Calculated properties

| compound | case | theory | remark | Ga 1s BE shift (initial state only) vs. mean Ga BE of the defect-free film [eV] | change in the atom's initial-state Ga 1s binding energy on introducing the defect [eV] |
|---|---|---|---|---|---|
| amorphous In-Ga-Zn oxide (In:Ga:Zn = 2:1:2) | Ga atom (bonded to 5 O; 3.15 Å from the defect) at interstitial H (charge -1; as a hydroxyl; nearest metals Zn at 2.4 Å, In at 2.5 Å, Zn at 2.6 Å, Zn at 3.0 Å and In at 3.0 Å) | r²SCAN | not checked against measurements; a learned potential made the glass; it may ionize in a larger cell; metals trap two of the electrons, and in HSE06 such forms are almost never as stable as charge +1; includes a lasting rearrangement of the glass; without the cell's charged background, about 0.2 eV higher per unit of positive charge; with the core hole its sign may differ | -0.09 | 0.10 |
| amorphous gallium zinc oxide with an atomic Ga:Zn ratio of 1:1 | Ga atom (bonded to 4 O; 3.97 Å from the defect) at interstitial H (charge -1; as a hydroxyl; nearest metals Zn at 2.3 Å, Zn at 2.5 Å, Zn at 2.6 Å, Zn at 2.6 Å and Ga at 2.8 Å) | r²SCAN | not checked against measurements; a learned potential made the glass; metals trap two of the electrons; without the cell's charged background, about 0.2 eV higher per unit of positive charge; with the core hole its sign may differ | -0.31 | 0.03 |
| amorphous In-Ga-Zn oxide (In:Ga:Zn = 1:3:6) | Ga atom (bonded to 4 O; 2.75 Å from the defect) at interstitial H (charge +1; as a hydroxyl; nearest metals Zn at 2.3 Å, Zn at 2.4 Å, Zn at 2.5 Å, Ga at 2.8 Å and Zn at 2.8 Å) | r²SCAN | not checked against measurements; a learned potential made the glass; without the cell's charged background, about 0.2 eV higher per unit of positive charge; with the core hole its sign may differ | 0.26 | 0.17 |
| amorphous In-Ga-Zn oxide (In:Ga:Zn = 1:4:1) | Ga atom (bonded to 5 O; 3.34 Å from the defect) at interstitial H (charge -1; as H on metal; nearest metals Ga at 1.7 Å, Zn at 1.8 Å, Ga at 2.8 Å, Ga at 3.0 Å and Ga at 3.1 Å) | r²SCAN | not checked against measurements; a learned potential made the glass; usually not the lowest form at this charge; without the cell's charged background, about 0.2 eV higher per unit of positive charge; with the core hole its sign may differ | -0.33 | -0.17 |
| amorphous Ga2O3 | Ga atom (bonded to 5 O; to 6 O without the defect; 3.26 Å from the defect) at interstitial H (charge -1; as a hydroxyl; nearest metals Ga at 2.5 Å, Ga at 2.5 Å, Ga at 2.7 Å, Ga at 2.9 Å and Ga at 3.1 Å) | r²SCAN | not checked against measurements; a learned potential made the glass; metals trap two of the electrons; without the cell's charged background, about 0.2 eV higher per unit of positive charge; with the core hole its sign may differ | 0.20 | 0.38 |
| amorphous In-Ga oxide (In:Ga = 1:5) | Ga atom (bonded to 4 O; 3.55 Å from the defect) at an O vacancy holding two H (charge +2; as one H on metal and a hydroxyl; the missing O was bonded to 1 In and 2 Ga; nearest metals Ga at 1.8 Å, Ga at 1.9 Å, In at 2.3 Å, Ga at 3.1 Å and Ga at 3.3 Å) | r²SCAN | not checked against measurements; a learned potential made the glass; without the cell's charged background, about 0.2 eV higher per unit of positive charge; with the core hole its sign may differ | 0.43 | 0.23 |
| amorphous multicomponent oxide with In, Ga and Zn cations in a mole ratio of 1:3:2 | Ga atom (bonded to 4 O; 3.06 Å from the defect) at interstitial H (charge -1; as H on metal; nearest metals Zn at 1.8 Å, In at 2.0 Å, Zn at 2.0 Å, Ga at 3.1 Å and Zn at 3.6 Å) | r²SCAN | not checked against measurements; a learned potential made the glass; usually not the lowest form at this charge; includes a lasting rearrangement of the glass; without the cell's charged background, about 0.2 eV higher per unit of positive charge; with the core hole its sign may differ | -0.18 | 0.07 |
| amorphous multicomponent oxide with In, Ga and Zn cations in a mole ratio of 1:1:2 | Ga atom (bonded to 5 O; 3.72 Å from the defect) at interstitial H (charge -1; as a hydroxyl; nearest metals Zn at 2.4 Å, Zn at 2.5 Å, Zn at 2.6 Å, Zn at 2.7 Å and In at 2.8 Å) | r²SCAN | not checked against measurements; a learned potential made the glass; it may ionize in a larger cell; metals trap two of the electrons, and in HSE06 such forms are almost never as stable as charge +1; without the cell's charged background, about 0.2 eV higher per unit of positive charge; with the core hole its sign may differ | 0.43 | 0.01 |
| amorphous In-Ga oxide (In:Ga = 1:1) | Ga atom (bonded to 4 O; to 5 O without the defect; 2.36 Å from the defect) at an O vacancy (charge 0; the missing O was bonded to 2 In and 2 Ga; nearest metals In at 2.0 Å, Ga at 2.0 Å, Ga at 2.4 Å, In at 2.9 Å and In at 3.4 Å) | r²SCAN | not checked against measurements; a learned potential made the glass; with the core hole its sign may differ | 0.24 | 0.38 |
| amorphous Ga-Zn oxide (Ga:Zn = 2:1) | Ga atom (bonded to 4 O; 3.52 Å from the defect) at an O vacancy (charge 0; the missing O was bonded to 2 Ga and 1 Zn; nearest metals Ga at 1.4 Å, Ga at 1.7 Å, Zn at 2.1 Å, Ga at 3.5 Å and Ga at 3.8 Å) | r²SCAN | not checked against measurements; a learned potential made the glass; with the core hole its sign may differ | 0.03 | 0.04 |
| amorphous multicomponent oxide with In, Ga and Zn cations in a mole ratio of 2:1:1 | Ga atom (bonded to 4 O; to 5 O without the defect; 2.66 Å from the defect) at an O vacancy holding two H (charge +2; as one H on metal and a hydroxyl; the missing O was bonded to 1 In, 2 Ga and 1 Zn; nearest metals Ga at 1.7 Å, Zn at 2.0 Å, In at 2.2 Å, Ga at 2.9 Å and In at 3.8 Å) | r²SCAN | not checked against measurements; a learned potential made the glass; without the cell's charged background, about 0.2 eV higher per unit of positive charge; with the core hole its sign may differ | 0.25 | -0.06 |
| amorphous Ga-Zn oxide (Ga:Zn = 5:1) | Ga atom (bonded to 4 O; 2.72 Å from the defect) at interstitial H (charge -1; as a hydroxyl; nearest metals Ga at 2.5 Å, Zn at 2.5 Å, Ga at 2.6 Å, Ga at 2.7 Å and Ga at 2.9 Å) | r²SCAN | not checked against measurements; a learned potential made the glass; metals trap two of the electrons; without the cell's charged background, about 0.2 eV higher per unit of positive charge; with the core hole its sign may differ | 0.23 | 0.18 |
| amorphous gallium zinc oxide with an atomic Ga:Zn ratio of 1:5 | Ga atom (bonded to 4 O; 3.72 Å from the defect) at an O vacancy holding two H (charge 0; as two H on metals; the missing O was bonded to 1 Ga and 3 Zn; nearest metals Zn at 1.6 Å, Ga at 2.0 Å, Zn at 2.2 Å, Zn at 2.3 Å and Ga at 3.3 Å) | r²SCAN | not checked against measurements; a learned potential made the glass; with the core hole its sign may differ | -0.18 | -0.03 |
| amorphous In-Ga-Zn oxide (In:Ga:Zn = 2:3:1) | Ga atom (neighbours O at 1.82, 1.83, 1.84 and 1.88 Å; nearest metal Ga at 3.04 Å; 2.37 Å from the defect) at interstitial H (charge +1; as a hydroxyl; nearest metals Ga at 2.4 Å, In at 2.5 Å, Ga at 2.5 Å, Ga at 2.8 Å and Ga at 3.0 Å) | r²SCAN | not checked against measurements; a learned potential made the glass; includes a lasting rearrangement of the glass; without the cell's charged background, about 0.2 eV higher per unit of positive charge; with the core hole its sign may differ | 0.09 | 0.34 |